TmMoO4Cl (C2/m, no. 12) / r2SCAN / phonon free energy at 50 K: 62 meV per atom / phonon free energy at 100 K: 59 meV per atom / phonon free energy at 200 K: 46 meV per atom / phonon free energy at 298 K: 24 meV per atom / phonon free energy at 600 K: -79 meV per atom / phonon free energy at 1000 K: -271 meV per atom
C8H10Mn3N8O10 (P21/c, no. 14) / r²SCAN+rVV10 / phonon free energy at 50 K: 168 meV per atom / phonon free energy at 100 K: 167 meV per atom / phonon free energy at 200 K: 160 meV per atom / phonon free energy at 298 K: 149 meV per atom / phonon free energy at 600 K: 90 meV per atom / phonon free energy at 1000 K: -31 meV per atom
CuMn(PO4)2 (P21/m, no. 11) / r²SCAN+U / phonon free energy at 50 K: 90 meV per atom / phonon free energy at 100 K: 88 meV per atom / phonon free energy at 200 K: 81 meV per atom / phonon free energy at 298 K: 67 meV per atom / phonon free energy at 600 K: -6 meV per atom / phonon free energy at 1000 K: -155 meV per atom
Cs2LiScI6 (P-3m1, no. 164) / r²SCAN+rVV10 / phonon free energy at 50 K: 14 meV per atom / phonon free energy at 100 K: 3 meV per atom / phonon free energy at 200 K: -34 meV per atom / phonon free energy at 298 K: -82 meV per atom / phonon free energy at 600 K: -275 meV per atom / phonon free energy at 1000 K: -591 meV per atom
Ca2Pd2Al (C2/c) / r2SCAN / phonon free energy at 50 K: 28 meV per atom / phonon free energy at 100 K: 24 meV per atom / phonon free energy at 200 K: 4 meV per atom / phonon free energy at 298 K: -28 meV per atom / phonon free energy at 600 K: -168 meV per atom / phonon free energy at 1000 K: -413 meV per atom
Ca3Ga2P4 (C2/c, no. 15) / r2SCAN / phonon free energy at 50 K: 38 meV per atom / phonon free energy at 100 K: 35 meV per atom / phonon free energy at 200 K: 19 meV per atom / phonon free energy at 298 K: -6 meV per atom / phonon free energy at 600 K: -126 meV per atom / phonon free energy at 1000 K: -344 meV per atom
K3CuS2 (R-3c, no. 167) / r²SCAN+rVV10 / phonon free energy at 50 K: 26 meV per atom / phonon free energy at 100 K: 21 meV per atom / phonon free energy at 200 K: -3 meV per atom / phonon free energy at 298 K: -37 meV per atom / phonon free energy at 600 K: -187 meV per atom / phonon free energy at 1000 K: -444 meV per atom
SrCaCr2O8 (I-4m2, no. 119) / r2SCAN / phonon free energy at 50 K: 73 meV per atom / phonon free energy at 100 K: 71 meV per atom / phonon free energy at 200 K: 60 meV per atom / phonon free energy at 298 K: 41 meV per atom / phonon free energy at 600 K: -51 meV per atom / phonon free energy at 1000 K: -226 meV per atom
RbCr3O8 (C2/m, no. 12) / r²SCAN+U / phonon free energy at 50 K: 75 meV per atom / phonon free energy at 100 K: 72 meV per atom / phonon free energy at 200 K: 61 meV per atom / phonon free energy at 298 K: 43 meV per atom / phonon free energy at 600 K: -48 meV per atom / phonon free energy at 1000 K: -221 meV per atom
MnPtSe4 (C2/m, no. 12) / r²SCAN+rVV10 / phonon free energy at 50 K: 30 meV per atom / phonon free energy at 100 K: 25 meV per atom / phonon free energy at 200 K: 6 meV per atom / phonon free energy at 298 K: -25 meV per atom / phonon free energy at 600 K: -162 meV per atom / phonon free energy at 1000 K: -404 meV per atom
Cu2SiSe2S (Cmc21, no. 36) / r2SCAN / phonon free energy at 50 K: 36 meV per atom / phonon free energy at 100 K: 32 meV per atom / phonon free energy at 200 K: 14 meV per atom / phonon free energy at 298 K: -15 meV per atom / phonon free energy at 600 K: -145 meV per atom / phonon free energy at 1000 K: -375 meV per atom
Ca4Al2Si2O11 (C2, no. 5) / r2SCAN / phonon free energy at 50 K: 79 meV per atom / phonon free energy at 100 K: 78 meV per atom / phonon free energy at 200 K: 71 meV per atom / phonon free energy at 298 K: 57 meV per atom / phonon free energy at 600 K: -19 meV per atom / phonon free energy at 1000 K: -173 meV per atom
SnBrCl (Pnma, no. 62) / r²SCAN+rVV10 / phonon free energy at 50 K: 18 meV per atom / phonon free energy at 100 K: 10 meV per atom / phonon free energy at 200 K: -20 meV per atom / phonon free energy at 298 K: -62 meV per atom / phonon free energy at 600 K: -235 meV per atom / phonon free energy at 1000 K: -525 meV per atom
CsSc(SeO3)2 (Pnma, no. 62) / r2SCAN / phonon free energy at 50 K: 61 meV per atom / phonon free energy at 100 K: 57 meV per atom / phonon free energy at 200 K: 42 meV per atom / phonon free energy at 298 K: 19 meV per atom / phonon free energy at 600 K: -88 meV per atom / phonon free energy at 1000 K: -285 meV per atom
Ca2ZnN2 (I4/mmm, no. 139) / r2SCAN / phonon free energy at 50 K: 54 meV per atom / phonon free energy at 100 K: 53 meV per atom / phonon free energy at 200 K: 42 meV per atom / phonon free energy at 298 K: 23 meV per atom / phonon free energy at 600 K: -76 meV per atom / phonon free energy at 1000 K: -263 meV per atom
Ba3LaInS6 (R-3c, no. 167) / r²SCAN+rVV10 / phonon free energy at 50 K: 28 meV per atom / phonon free energy at 100 K: 24 meV per atom / phonon free energy at 200 K: 3 meV per atom / phonon free energy at 298 K: -29 meV per atom / phonon free energy at 600 K: -171 meV per atom / phonon free energy at 1000 K: -419 meV per atom
AgIn2SbTe2 (I-4m2) / r²SCAN+rVV10 / phonon free energy at 50 K: 17 meV per atom / phonon free energy at 100 K: 9 meV per atom / phonon free energy at 200 K: -23 meV per atom / phonon free energy at 298 K: -67 meV per atom / phonon free energy at 600 K: -245 meV per atom / phonon free energy at 1000 K: -541 meV per atom
MgZn3S4 (Pm, no. 6) / r2SCAN / phonon free energy at 50 K: 41 meV per atom / phonon free energy at 100 K: 38 meV per atom / phonon free energy at 200 K: 23 meV per atom / phonon free energy at 298 K: -2 meV per atom / phonon free energy at 600 K: -119 meV per atom / phonon free energy at 1000 K: -333 meV per atom
LiEu2(CN2)I3 (Fd-3m) / r2SCAN / phonon free energy at 50 K: 51 meV per atom / phonon free energy at 100 K: 45 meV per atom / phonon free energy at 200 K: 21 meV per atom / phonon free energy at 298 K: -12 meV per atom / phonon free energy at 600 K: -153 meV per atom / phonon free energy at 1000 K: -397 meV per atom
Ba2CuF6 (Cmce, no. 64) / r2SCAN / phonon free energy at 50 K: 39 meV per atom / phonon free energy at 100 K: 35 meV per atom / phonon free energy at 200 K: 18 meV per atom / phonon free energy at 298 K: -9 meV per atom / phonon free energy at 600 K: -133 meV per atom / phonon free energy at 1000 K: -356 meV per atom
In2S3 (Cmc21) / r²SCAN+rVV10 / phonon free energy at 50 K: 35 meV per atom / phonon free energy at 100 K: 31 meV per atom / phonon free energy at 200 K: 12 meV per atom / phonon free energy at 298 K: -16 meV per atom / phonon free energy at 600 K: -147 meV per atom / phonon free energy at 1000 K: -379 meV per atom
orthorhombic BaSi2O5 / r2SCAN / phonon free energy at 50 K: 87 meV per atom / phonon free energy at 100 K: 85 meV per atom / phonon free energy at 200 K: 75 meV per atom / phonon free energy at 298 K: 58 meV per atom / phonon free energy at 600 K: -25 meV per atom / phonon free energy at 1000 K: -187 meV per atom
MnN2Se2 (C2/m, no. 12) / r²SCAN+rVV10 / phonon free energy at 50 K: 53 meV per atom / phonon free energy at 100 K: 47 meV per atom / phonon free energy at 200 K: 25 meV per atom / phonon free energy at 298 K: -9 meV per atom / phonon free energy at 600 K: -152 meV per atom / phonon free energy at 1000 K: -397 meV per atom
ZrCoAs (F-43m, no. 216) / r2SCAN / phonon free energy at 50 K: 37 meV per atom / phonon free energy at 100 K: 35 meV per atom / phonon free energy at 200 K: 22 meV per atom / phonon free energy at 298 K: -3 meV per atom / phonon free energy at 600 K: -118 meV per atom / phonon free energy at 1000 K: -331 meV per atom